With LAK on r2SCAN geometries, we obtain for an In atom (bonded to 6 O; 3.19 Å from the defect) at interstitial H (charge -1; as H on metal; nearest metals Zn at 1.7 Å, In at 1.9 Å, In at 2.7 Å, In at 3.1 Å and In at 3.2 Å) in amorphous In-Zn-O with In:Zn = 2:1 (remark: such values missed their lab check, which had only other elements; a learned potential made the glass; usually not the lowest form at this charge) a ¹¹⁵In quadrupole coupling C_Q (eQV_zz/h) of 188 MHz.

With r2SCAN, we obtain for an In atom (with a share of the trapped electrons; neighbours O at 2.22, 2.23, 2.27, 2.43 and 2.58 Å; nearest metal Ga at 2.88 Å; 1.66 Å from the defect) at an O vacancy (charge 0; the missing O was bonded to 1 In and 2 Ga; nearest metals In at 1.7 Å, Ga at 1.8 Å, Ga at 2.6 Å, Ga at 3.1 Å and In at 3.8 Å) in In-Ga-Zn oxide (amorphous, 3:2:1 metal atomic ratio) (remark: such values missed their lab check, which had only other elements; a learned potential made the glass) a ¹¹⁵In quadrupole coupling C_Q (eQV_zz/h) of 96 MHz and a η_Q of 0.60.

With r2SCAN, we obtain for an In atom (bonded to 5 O; to 6 O without the defect; 2.53 Å from the defect) at an O vacancy (charge +2; the missing O was bonded to 2 In and 1 Ga; nearest metals Ga at 1.9 Å, In at 2.5 Å, In at 2.8 Å, In at 3.2 Å and In at 3.6 Å) in amorphous In-Ga-O with In:Ga = 2:1 (remark: such values missed their lab check, which had only other elements; a learned potential made the glass; includes a lasting rearrangement of the glass) a ¹¹⁵In quadrupole coupling C_Q (eQV_zz/h) of -298 MHz and a η_Q of 0.83.